K2NiAlO4 in I-4 (double counting: following, kelvin: 600) was studied in PBEsol+DMFT at 600 K, paramagnetic, where its paramagnetic bandgap Eg calculated with DMFT equals 4.2 eV, its largest persistent on-site moment along one axis in the paramagnetic DMFT solution equals 2.70 Bohr magnetons and its maximum instantaneous local moment along a single axis (DMFT) equals 2.75 Bohr magnetons.
orthorhombic Cs₂MoOCl₅ in Cmcm, orthorhombic (double counting: following, bands: pbesol, kelvin: 600) was studied in PBEsol+DMFT at 600 K, paramagnetic, where its paramagnetic bandgap Eg calculated with DMFT equals 1.1 eV, its largest persistent on-site moment along one axis in the paramagnetic DMFT solution equals 0.94 Bohr magnetons and its maximum instantaneous local moment along a single axis (DMFT) equals 1.74 Bohr magnetons.
Within PBEsol+DMFT at 600 K, paramagnetic, Li5Cu3Mn4O12 in C2/m (double counting: following, bands: pbesol, kelvin: 600) is found to have a paramagnetic bandgap Eg calculated with DMFT of 1.5 eV, a largest persistent on-site moment along one axis in the paramagnetic DMFT solution of 3.00 Bohr magnetons and a maximum instantaneous local moment along a single axis (DMFT) of 3.16 Bohr magnetons.
monoclinic VB₂O₄ in C2/c, monoclinic (double counting: following, bands: r2scan, kelvin: 600) was studied in r2SCAN+DMFT at 600 K, paramagnetic, where its paramagnetic bandgap Eg calculated with DMFT equals 3.8 eV, its largest persistent on-site moment along one axis in the paramagnetic DMFT solution equals 2.92 Bohr magnetons and its maximum instantaneous local moment along a single axis (DMFT) equals 2.98 Bohr magnetons.
orthorhombic Al₂MoBO₆ in Pnma, orthorhombic (double counting: following, bands: r2scan, kelvin: 600) was studied in r2SCAN+DMFT at 600 K, paramagnetic, where its paramagnetic bandgap Eg calculated with DMFT equals 2.6 eV, its largest persistent on-site moment along one axis in the paramagnetic DMFT solution equals 2.80 Bohr magnetons and its maximum instantaneous local moment along a single axis (DMFT) equals 2.99 Bohr magnetons.
Within PBEsol+DMFT at 600 K, paramagnetic, monoclinic Li₃Fe₂O₅ in Cm, monoclinic (double counting: following, bands: pbesol, kelvin: 600) is found to have a paramagnetic bandgap Eg calculated with DMFT of 0.0 eV, a largest persistent on-site moment along one axis in the paramagnetic DMFT solution of 4.59 Bohr magnetons and a maximum instantaneous local moment along a single axis (DMFT) of 4.63 Bohr magnetons.
Within PBEsol+DMFT at 600 K, paramagnetic, orthorhombic ZnNiRhO₄ in Imma, orthorhombic (double counting: following, bands: pbesol, kelvin: 600) is found to have a paramagnetic bandgap Eg calculated with DMFT of 0.2 eV, a largest persistent on-site moment along one axis in the paramagnetic DMFT solution of 1.82 Bohr magnetons and a maximum instantaneous local moment along a single axis (DMFT) of 1.87 Bohr magnetons.
Within PBEsol+DMFT at 600 K, paramagnetic, monoclinic MgCd₂FeSn₂O₈ in C2, monoclinic is found to have a paramagnetic bandgap Eg calculated with DMFT of 0.5 eV.
Within PBEsol+DMFT at 600 K, paramagnetic, monoclinic MgFeMo₂O₈ in P2, monoclinic (double counting: following, bands: pbesol, kelvin: 600) is found to have a paramagnetic bandgap Eg calculated with DMFT of 1.1 eV, a largest persistent on-site moment along one axis in the paramagnetic DMFT solution of 3.79 Bohr magnetons and a maximum instantaneous local moment along a single axis (DMFT) of 3.83 Bohr magnetons.
monoclinic NaY₂RuO₆ in P2₁/c, monoclinic (double counting: following, bands: pbesol, kelvin: 600) was studied in PBEsol+DMFT at 600 K, paramagnetic, where its paramagnetic bandgap Eg calculated with DMFT equals 1.1 eV, its largest persistent on-site moment along one axis in the paramagnetic DMFT solution equals 2.37 Bohr magnetons and its maximum instantaneous local moment along a single axis (DMFT) equals 2.69 Bohr magnetons.
Within PBEsol+DMFT at 600 K, paramagnetic, FeO2 in P42/mnm (double counting: following, bands: pbesol, kelvin: 600) is found to have a paramagnetic bandgap Eg calculated with DMFT of 0.7 eV, a largest persistent on-site moment along one axis in the paramagnetic DMFT solution of 3.75 Bohr magnetons and a maximum instantaneous local moment along a single axis (DMFT) of 3.88 Bohr magnetons.
hexagonal MnScO₃ in P6₃cm, hexagonal (double counting: following, bands: pbesol, kelvin: 600) was studied in PBEsol+DMFT at 600 K, paramagnetic, where its paramagnetic bandgap Eg calculated with DMFT equals 1.5 eV, its largest persistent on-site moment along one axis in the paramagnetic DMFT solution equals 3.87 Bohr magnetons and its maximum instantaneous local moment along a single axis (DMFT) equals 3.96 Bohr magnetons.
Within r2SCAN+DMFT at 600 K, paramagnetic, monoclinic Mo₂Si₂O₇ in C2/m, monoclinic (double counting: following, bands: r2scan, kelvin: 600) is found to have a paramagnetic bandgap Eg calculated with DMFT of 2.5 eV, a largest persistent on-site moment along one axis in the paramagnetic DMFT solution of 2.84 Bohr magnetons and a maximum instantaneous local moment along a single axis (DMFT) of 2.98 Bohr magnetons.
Within PBEsol+DMFT at 600 K, paramagnetic, rhombohedral MnHf(BO₃)₂ in R3̄, rhombohedral (double counting: following, bands: pbesol, kelvin: 600) is found to have a paramagnetic bandgap Eg calculated with DMFT of 4.8 eV, a largest persistent on-site moment along one axis in the paramagnetic DMFT solution of 4.88 Bohr magnetons and a maximum instantaneous local moment along a single axis (DMFT) of 4.89 Bohr magnetons.
Within r2SCAN+DMFT at 600 K, paramagnetic, Be2V(PO4)2 in P-3c1 (double counting: following, bands: r2scan, kelvin: 600) is found to have a paramagnetic bandgap Eg calculated with DMFT of 5.3 eV, a largest persistent on-site moment along one axis in the paramagnetic DMFT solution of 3.00 Bohr magnetons and a maximum instantaneous local moment along a single axis (DMFT) of 3.03 Bohr magnetons.
V2SiO4 in Imma (double counting: following, bands: r2scan, kelvin: 600) was studied in r2SCAN+DMFT at 600 K, paramagnetic, where its paramagnetic bandgap Eg calculated with DMFT equals 3.0 eV, its largest persistent on-site moment along one axis in the paramagnetic DMFT solution equals 2.93 Bohr magnetons and its maximum instantaneous local moment along a single axis (DMFT) equals 2.99 Bohr magnetons.